| crystal | space group | system | theory | remark | result |
|---|---|---|---|---|---|
| a-InGaZnO₄ (cooling rate 270 K/ps) | - | In atom (bonded to 5 O at 2.03 to 2.29 Å), pristine, quenched model 3 | LAK on r2SCAN geometries | such values missed their lab check, which had only other elements; a learned potential made the glass | quadrupole coupling C_Q of ¹¹⁵In -226 MHz |
| bcc Mo Σ5 (310)[001] symmetrical tilt grain boundary containing Mn | - | substitutional solute on the Mo site, 6.37 atoms nm⁻² | r2SCAN + Landauer transport | this method missed its lab check on pure metals' clean boundaries; the functionals differ widely on the added resistance; what a magnetic solute adds depends strongly on the functional; the functionals differ on the solute's moment; may not be converged | specific resistance added to the clean boundary's 0.284 fΩ m²; specific resistance 0.952 fΩ m²; mean electron reflection probability 53.9 %; Landauer conductance per area 0.5662 ×10¹⁵ S/m² |
| SiO₂ (amorphous, Si-CH₃ surface density 4.1/nm²) | - | reaction BuSH → SBu* + H* (by S-H scission, opening one of the surface's Si-O bonds; BuSH = butanethiol), in-plane cell area 1.45 nm² | r2SCAN+rVV10 | one patch of a glass that a learned potential made; the slab may have a lower form | Bader charge of the reacting Si atom at the transition state 3.25 e; Bader charge of the reacting O atom at the transition state -1.57 e; Bader charge of the reacting S atom at the transition state -0.54 e; Bader charge of the reacting H atom at the transition state 0.46 e |
| gas-phase reaction Si(NHMe)(NMe2)3 → SiH(NMe2)3 + HN=CH2 | - | - | CCSD(T)//PBE0-D3(BJ) | not checked against measurements | reaction enthalpy at 298 K 171.4 kJ/mol |
| diamond cubic Si | Fd-3m | B on Si's site next to interstitial Cr, in its lowest form at each charge | DFT-HSE06 | - | lowest principal value of the elastic dipole (positive if it expands the crystal) (charge 0) -7.0 eV; middle principal value of the elastic dipole (positive if it expands the crystal) (charge 0) -4.3 eV; highest principal value of the elastic dipole (positive if it expands the crystal) (charge 0) -4.3 eV |
| ScAl | Pm-3m | interstitial Cl, under 1 bar each of HCl and H2, if no compound forms | DFT-r2SCAN | not checked against measurements | log10 of the solubility in Cl atoms per host atom (100 °C) -29.8; log10 of the solubility in Cl atoms per host atom (400 °C) -18.8; log10 of the solubility in Cl atoms per host atom (800 °C) -13.6 |
| bare Ru(0001) | - | C atom (in C6H18HfN3; bonded to 3 H and N; C-N 1.45 Å; one of 5 alike) of the adsorbed product of the step Hf(NMe2)4 → Hf(NMe2)3* + NMe2*, coverage 0.99 per nm² | RPBE ΔSCF on r2SCAN+rVV10 geometries | not checked against measurements; the product may have lower forms; the hole is probably overscreened in this small cell; a charge-transfer final state, so the main line may lie higher | core-level C 1s binding-energy shift (relative to C bonded to 3 H and N in gaseous Hf(NMe2)4, after adding the adsorbate-free surface's work function) 0.29 eV |
| hydroxylated m-HfO₂(1̄11) with 2.3 terminal and 2.3 bridging OH groups per nm² | - | band of the skeletal bend at Hf bonded to F and six O (mixed with the skeletal bend at W bonded to five F and two O; Hf-O stretch of OH bonded to two Hf; the 3rd highest in wavenumber of 4 such; 2 modes per cell) at the reacting site after the step O-H* + WF6 → O-WF5* + HF, 1.3 nm² per periodic cell | r2SCAN+rVV10 | the product may have lower forms; less sure, as it couples to atoms that were held | share of the named motion in the band 34 % |
| gaseous CCl2Br2 | - | name: dibromodichloromethane | ωB97M-V//ωB97X-D3(BJ) | - | change in the anion's energy on relaxing from the neutral's geometry -1.16 eV |
| gaseous SiMe2(vinyl) | - | name: dimethyl(vinyl)silicon | binary-encounter-Bethe (BEB) theory on Hartree-Fock orbitals with an ωB97M-V threshold | not checked against measurements | total electron-impact ionization cross section at 50 eV 13.7 Å²; total electron-impact ionization cross section at 70 eV 14.3 Å²; total electron-impact ionization cross section at 100 eV 13.6 Å²; total electron-impact ionization cross section at 200 eV 10.5 Å²; total electron-impact ionization cross section at 500 eV 6.02 Å²; total electron-impact ionization cross section at 1000 eV 3.62 Å² |
| amorphous Al2O3 with 7.2 OH per nm² | - | C atom (bonded to 3 C) of intact adsorbed benzaldehyde, coverage 0.90 per nm² | r2SCAN on r2SCAN+rVV10 geometries | one small patch, and a learned potential made the glass; the surface is metastable, as it has a lower form | Bader charge of C (ground state) 0.01 e |
| Gd,Ta-codoped polar orthorhombic ZrO₂ (Pca2₁) with 3.12% Gd and 3.12% Ta on the cation sites | - | zero pressure, one Zr₃₀GdTaO₆₄ SQS | DFT-PBEsol | not checked against measurements | Hill bulk modulus 204 GPa; Hill shear modulus 102 GPa |